[GGA-PBEsol] La3Y2ScTe6 (P-1), I substituting for Te (next to 3 La, 1 Sc and 2 Y), 1 in 18: density of states within about 0.4 eV of the Fermi energy = 0.684 states/eV per atom
[HSE06 hybrid DFT] CaScHf₂N₄ (Imma, No. 74), neutral hafnium vacancy (site 2 of 2), 32-atom simulation cell: density of states within about 0.4 eV of the Fermi energy = 0.023 states/eV per atom
[GGA-PBEsol] AgZnIn (P3m1, No. 156), magnesium replacing indium, 1 in every 9 substituted (remark: doubtful): density of states within about 0.4 eV of the Fermi energy = 0.303 states/eV per atom
[BEEF-vdW] Y₆Ge₃Se₂Te (C2/m, No. 12), neutral yttrium vacancy (next to 3 Ge, 2 Se and 1 Te), 36-atom simulation cell: density of states within about 0.4 eV of the Fermi energy = 0.365 states/eV per atom
[HISS] NbMo₃S₄Se₄ (P6̄m2, No. 187): density of states within about 0.4 eV of the Fermi energy = 0.168 states/eV per atom
[GGA-PBEsol] TiAu₄ (C2/m, No. 12), palladium replacing titanium, 1 in every 6 substituted: density of states within about 0.4 eV of the Fermi energy = 0.472 states/eV per atom
[r2SCAN meta-GGA] Cu3Au-type TiPt₃, manganese replacing platinum, 1 in every 24 substituted: density of states within about 0.4 eV of the Fermi energy = 0.568 states/eV per atom, degree of spin polarisation around EF = -40.50 %, largest local spin magnetic moment μ_spin = 3.633 μB
[DFT-LDA] TaV₂SnS₈ (P2/m, No. 10), indium replacing vanadium (site 2 of 2), 1 in every 4 substituted: density of states within about 0.4 eV of the Fermi energy = 0.465 states/eV per atom, degree of spin polarisation around EF = 53.15 %, total spin moment per cell = 3.34 μB, largest local spin magnetic moment μ_spin = 1.382 μB
[HSE06 hybrid DFT] Mg2Rh (P-62m): density of states within about 0.4 eV of the Fermi energy = 0.256 states/eV per atom
[rVV10] Ta₂CSe₂ (C2/m, No. 12): density of states within about 0.4 eV of the Fermi energy = 0.228 states/eV per atom
[HISS] TiIn₃ (I4/mmm, No. 139), neutral titanium vacancy, 36-atom simulation cell: density of states within about 0.4 eV of the Fermi energy = 0.379 states/eV per atom
[HISS] Fe3Pd4Ni (I4/mmm): density of states within about 0.4 eV of the Fermi energy = 0.271 states/eV per atom, degree of spin polarisation around EF = -31.82 %, largest local spin magnetic moment μ_spin = 3.603 μB
[HSE03] ordered Hf₀.₆Ti₀.₄C (Immm, No. 71), neutral carbon vacancy (site 3 of 3), 30-atom simulation cell: density of states within about 0.4 eV of the Fermi energy = 0.138 states/eV per atom
[GGA-PBEsol] PtAu₃ (Pmm2, No. 25): density of states within about 0.4 eV of the Fermi energy = 0.452 states/eV per atom
[HSEsol] ZrCoSi (Pnma, No. 62), germanium replacing silicon, 25% Ge substitution: density of states within about 0.4 eV of the Fermi energy = 0.447 states/eV per atom
[r2SCAN+SOC] Ba₄CaAl₅Sn (P6̄m2, No. 187), neutral barium vacancy (14-fold site), 33-atom simulation cell: density of states within about 0.4 eV of the Fermi energy = 0.426 states/eV per atom